Zr3Au2In (P4/mmm), neutral Zr vacancy (next to 8 Au and 4 Zr), 24-atom cell
functional: DFT (r2SCAN)
mean radial displacement of the defect's first coordination shell (positive outward): -0.054 Å
largest displacement magnitude among host-lattice atoms: 0.085 Å

tetragonal Y2PtCu4Ga3 (P-4m2, no. 115), neutral Pt-on-Ga antisite (PtGa) (5-fold site), 30-atom cell
functional: DFT (r2SCAN)
mean radial displacement of the defect's first coordination shell (positive outward): 0.024 Å
largest displacement magnitude among host-lattice atoms: 0.509 Å

rhombohedral Ti4C3O (R-3m, no. 166), neutral missing Ti atom (VTi) (next to 6 C), 32-atom cell
functional: DFT (r2SCAN)
mean radial displacement of the defect's first coordination shell (positive outward): 0.068 Å
largest displacement magnitude among host-lattice atoms: 0.075 Å

hexagonal Hf4ZnC2Sb (P-6m2, no. 187), neutral missing Hf atom (VHf) (site 2 of 2), 32-atom cell
functional: DFT (r2SCAN)
mean radial displacement of the defect's first coordination shell (positive outward): 0.113 Å
largest displacement magnitude among host-lattice atoms: 0.336 Å

cubic MgRuNiGa (F-43m, no. 216), neutral Ni-on-Mg antisite (NiMg), 32-atom cell
functional: DFT (r2SCAN)
mean radial displacement of the defect's first coordination shell (positive outward): -0.085 Å
largest displacement magnitude among host-lattice atoms: 0.119 Å

trigonal K3BiAs6Se12 (P-3, no. 147), neutral missing K atom (VK) (12-fold site), 44-atom cell
functional: DFT (r2SCAN)
mean radial displacement of the defect's first coordination shell (positive outward): 0.020 Å
largest displacement magnitude among host-lattice atoms: 0.124 Å

monoclinic MoPAs (C2/m, no. 12), neutral Mo-on-As antisite (MoAs), 36-atom cell
functional: DFT (r2SCAN)
mean radial displacement of the defect's first coordination shell (positive outward): -0.021 Å
largest displacement magnitude among host-lattice atoms: 0.103 Å

monoclinic YSc6InN8 (C2/m, no. 12), neutral In-on-Sc antisite (InSc) (site 1 of 3), 32-atom cell
functional: DFT (r2SCAN)
mean radial displacement of the defect's first coordination shell (positive outward): 0.066 Å
largest displacement magnitude among host-lattice atoms: 0.092 Å

monoclinic In3Al2P5 (Cm, no. 8), neutral missing In atom (VIn) (site 2 of 3), 30-atom cell
functional: DFT (r2SCAN)
mean radial displacement of the defect's first coordination shell (positive outward): -0.065 Å
largest displacement magnitude among host-lattice atoms: 0.202 Å

monoclinic ZrCu3 (C2/m, no. 12), neutral Cu-on-Zr antisite (CuZr) (16-fold site), 36-atom cell
functional: DFT (r2SCAN)
mean radial displacement of the defect's first coordination shell (positive outward): -0.061 Å
largest displacement magnitude among host-lattice atoms: 0.262 Å

Mg2Ag3In (Cmmm), neutral Ag vacancy (next to 6 Ag, 3 In and 5 Mg), 36-atom cell
functional: DFT (r2SCAN)
mean radial displacement of the defect's first coordination shell (positive outward): -0.035 Å
largest displacement magnitude among host-lattice atoms: 0.174 Å

tetragonal Ga3Al3P4As2 (P-4m2, no. 115), neutral missing Al atom (VAl) (next to 4 P), 24-atom cell
functional: DFT (r2SCAN)
mean radial displacement of the defect's first coordination shell (positive outward): 0.007 Å
largest displacement magnitude among host-lattice atoms: 0.062 Å

BeCdHg6Se8 (P-42m), neutral Hg vacancy (site 3 of 3), 32-atom cell
functional: DFT (PBEsol)
mean radial displacement of the defect's first coordination shell (positive outward): -0.207 Å
largest displacement magnitude among host-lattice atoms: 0.237 Å

monoclinic B6P5As (Cm, no. 8), neutral missing P atom (VP) (site 4 of 5), 24-atom cell
functional: DFT (r2SCAN)
remark: doubtful: the cell, or its vacuum, may be too small for this result
mean radial displacement of the defect's first coordination shell (positive outward): 0.582 Å
largest displacement magnitude among host-lattice atoms: 0.737 Å

FeAlSi (I4mm), neutral Fe-on-Al antisite, 27-atom cell
functional: DFT (PBEsol)
mean radial displacement of the defect's first coordination shell (positive outward): -0.009 Å
largest displacement magnitude among host-lattice atoms: 0.241 Å

monoclinic ZrCu7Al5 (C2, no. 5), neutral missing Cu atom (VCu) (site 1 of 3), 26-atom cell
functional: DFT (r2SCAN)
mean radial displacement of the defect's first coordination shell (positive outward): -0.012 Å
largest displacement magnitude among host-lattice atoms: 0.074 Å